baddeleyite (ZrO₂), zirconium-site osmium (Os_Zr), defect charge +3, electron spin 1/2, point symmetry ~C1
functional: r2SCAN on HSE06 geometries
total oxygen spin population: 0.36 electrons
total osmium spin population: 0.62 electrons
total zirconium spin population: 0.02 electrons

tetragonal SrTiO3 [I4/mcm], Pd on Ti's site, charge -1, spin 1/2, about C1 symmetry
functional: r2SCAN on HSE06 geometries
remark: some of the distortion may be the host's own
total oxygen spin population: 0.29 electrons
total palladium spin population: 0.61 electrons
total strontium spin population: -0.01 electrons
total titanium spin population: 0.10 electrons

rutile TiO₂, titanium-site osmium (Os_Ti), charge state +2, spin S = 1, roughly C2h local symmetry
functional: HSE
total oxygen spin population: 0.59 electrons
total osmium spin population: 1.33 electrons
total titanium spin population: 0.08 electrons